Computed values

GaTeCl [Pnnm, No. 58], native tellurium interstitial (Te_i), growth conditions most conducive to defect formation | r2SCAN+rVV10 with HSE06 band edges (remark: further charges may be stable) | formation energy in the +4 charge state with the Fermi level at the valence band maximum -0.07 eV | formation energy in the +3 charge state with the Fermi level at the valence band maximum -0.01 eV | formation energy in the +2 charge state with the Fermi level at the valence band maximum 0.25 eV | formation energy in the +1 charge state with the Fermi level at the valence band maximum 0.99 eV | formation energy in the 0 charge state with the Fermi level at the valence band maximum 1.80 eV | formation energy in the -1 charge state with the Fermi level at the valence band maximum 4.51 eV
CsTa3O6(SeO3)2 [P-3m1], Ba on Cs's site, in the growth that favours it most | r2SCAN with HSE06 band edges | formation energy in the +1 charge state with the Fermi level at the valence band maximum -1.98 eV | formation energy in the 0 charge state with the Fermi level at the valence band maximum 2.15 eV
ScAlN2 [Pmc21], Nd on Sc's site, in the growth that favours it most | r2SCAN with HSE06 band edges | formation energy in the +1 charge state with the Fermi level at the valence band maximum 0.40 eV | formation energy in the 0 charge state with the Fermi level at the valence band maximum 0.74 eV
lanthanum gallium nitride (La2GaN3) [C2/c, No. 15], nitrogen monovacancy (V_N), 4e (0, 0.6, 0.25), μ_i from equilibrium with the host's decomposition phases | r2SCAN with HSE06 band edges (remark: further charges may be stable) | formation energy in the +3 charge state with the Fermi level at the valence band maximum -2.73 eV | formation energy in the +2 charge state with the Fermi level at the valence band maximum -1.75 eV | formation energy in the +1 charge state with the Fermi level at the valence band maximum -0.96 eV | formation energy in the 0 charge state with the Fermi level at the valence band maximum 1.34 eV | formation energy in the -1 charge state with the Fermi level at the valence band maximum 4.14 eV
luzonite-type InGa3As4, Tb on In's site, in the growth that favours it most | r2SCAN+rVV10 with HSE06 band edges | formation energy in the +1 charge state with the Fermi level at the valence band maximum 2.94 eV | formation energy in the 0 charge state with the Fermi level at the valence band maximum 2.40 eV
Ti2RhIrAs2 [Pm], O on As's site, site 1a at 0.37 0 0.12, in the growth that favours it most | r2SCAN with HSE06 band edges (remark: further charges may be stable) | formation energy in the 0 charge state with the Fermi level at the valence band maximum 5.39 eV | formation energy in the -1 charge state with the Fermi level at the valence band maximum 5.77 eV | formation energy in the -2 charge state with the Fermi level at the valence band maximum 6.76 eV | formation energy in the -3 charge state with the Fermi level at the valence band maximum 8.04 eV
calcium bismuth gallium oxide (Ca2BiGaO6) [P21/c, No. 14], magnesium dopant on a gallium site (Mg_Ga), Δμ from equilibrium with the host's decomposition products | r2SCAN with HSE06 band edges (remark: further charges may be stable) | formation energy in the -1 charge state with the Fermi level at the valence band maximum 2.48 eV
Ba5Se4S [Immm, No. 71], barium monovacancy (V_Ba), 2a site at x = 0, y = 0, z = 0, growth conditions giving the lowest defect formation energy | r2SCAN+rVV10 with HSE06 band edges (remark: further charges may be stable) | formation energy in the -2 charge state with the Fermi level at the valence band maximum 4.10 eV
olivine-type Mg2SiSe4, cobalt dopant on a magnesium site (Co_Mg), 4a site at x = 0, y = 0, z = 0, growth conditions giving the lowest defect formation energy | r2SCAN with HSE06 band edges | formation energy in the +2 charge state with the Fermi level at the valence band maximum 0.25 eV | formation energy in the +1 charge state with the Fermi level at the valence band maximum -0.35 eV | formation energy in the 0 charge state with the Fermi level at the valence band maximum 0.32 eV | formation energy in the -1 charge state with the Fermi level at the valence band maximum 2.45 eV
MgCd2ZnSe4 [I-4], interstitial H, in the growth that favours it most | r2SCAN+rVV10 with HSE06 band edges | formation energy in the +1 charge state with the Fermi level at the valence band maximum 0.52 eV | formation energy in the -1 charge state with the Fermi level at the valence band maximum 3.82 eV
CaSiB2O6 [R-3, No. 148], lithium dopant on a calcium site (Li_Ca), growth conditions most conducive to defect formation | r2SCAN with HSE06 band edges (remark: further charges may be stable) | formation energy in the +1 charge state with the Fermi level at the valence band maximum 2.81 eV | formation energy in the 0 charge state with the Fermi level at the valence band maximum 2.12 eV | formation energy in the -1 charge state with the Fermi level at the valence band maximum 3.93 eV
zirconium molybdenum oxide (ZrMo2O8) [C2/m, No. 12], hydrogen interstitial (H_i), growth conditions most conducive to defect formation | r2SCAN+rVV10 with HSE06 band edges (remark: further charges may be stable) | formation energy in the +1 charge state with the Fermi level at the valence band maximum -2.48 eV | formation energy in the 0 charge state with the Fermi level at the valence band maximum 0.65 eV
NiAgSbS3 [P212121, No. 19], tellurium dopant on an antimony site (Te_Sb), growth conditions most conducive to defect formation | r2SCAN with HSE06 band edges | formation energy in the +1 charge state with the Fermi level at the valence band maximum 0.46 eV | formation energy in the 0 charge state with the Fermi level at the valence band maximum 1.45 eV | formation energy in the -1 charge state with the Fermi level at the valence band maximum 2.65 eV
spinel Sc2ZnS4, zirconium dopant on a scandium site (Zr_Sc), growth conditions most conducive to defect formation | r2SCAN with HSE06 band edges | formation energy in the +1 charge state with the Fermi level at the valence band maximum -1.58 eV | formation energy in the 0 charge state with the Fermi level at the valence band maximum -0.03 eV
strontium zinc molybdenum oxide (Sr2ZnMoO6) [I4/m, No. 87], oxygen monovacancy (V_O), 8h position, fractional coordinates 0.22, 0.3, 0, optimal growth conditions for forming this defect | r2SCAN with HSE06 band edges (remark: further charges may be stable) | formation energy in the +2 charge state with the Fermi level at the valence band maximum -5.13 eV | formation energy in the +1 charge state with the Fermi level at the valence band maximum -2.37 eV
InAsSe3 [Cmc21, No. 36], indium monovacancy (V_In), growth conditions most conducive to defect formation | r2SCAN+rVV10 with HSE06 band edges (remark: further charges may be stable) | formation energy in the +3 charge state with the Fermi level at the valence band maximum 0.69 eV | formation energy in the +1 charge state with the Fermi level at the valence band maximum 0.85 eV | formation energy in the -1 charge state with the Fermi level at the valence band maximum 1.95 eV | formation energy in the -3 charge state with the Fermi level at the valence band maximum 2.43 eV